{"formula": "La3Sb5O12", "sg": "I-43m", "xc": "HSE06", "calculated band gap Eg [eV]": 4.3}
{"formula": "Cm2H4Te", "sg": "R-3m", "xc": "HSE06", "calculated band gap Eg [eV]": 2.1}
{"formula": "Mg2CrTaN4", "sg": "P2/m", "xc": "HSE06", "calculated band gap Eg [eV]": 1.6}
{"formula": "CaPd2P", "sg": "Cmcm", "xc": "r²SCAN", "calculated band gap Eg [eV]": 0.0}
{"formula": "KBeTiTe3", "sg": "P21/m", "xc": "r2SCAN+rVV10", "calculated band gap Eg [eV]": 0.0}
{"formula": "OsCl4F2", "sg": "P-1", "xc": "HSE06", "calculated band gap Eg [eV]": 0.0}
{"formula": "Ca3UHf2N6", "sg": "C2/m", "xc": "HSE06", "calculated band gap Eg [eV]": 0.0}
{"formula": "Na2AlCrF8", "sg": "Cmmm", "xc": "HSE06", "calculated band gap Eg [eV]": 5.2}
{"formula": "NiTi4Te8", "sg": "C2/m", "xc": "r2SCAN+rVV10", "calculated band gap Eg [eV]": 0.0}
{"formula": "Hg2TcCl8", "sg": "C2/m", "xc": "r2SCAN+rVV10", "calculated band gap Eg [eV]": 1.6}
{"formula": "BaCe2ZnS5", "sg": "I4/mcm", "xc": "HSE06", "calculated band gap Eg [eV]": 2.2}
{"formula": "K2Ag2TeO6", "sg": "C2/m", "xc": "HSE06", "calculated band gap Eg [eV]": 2.0}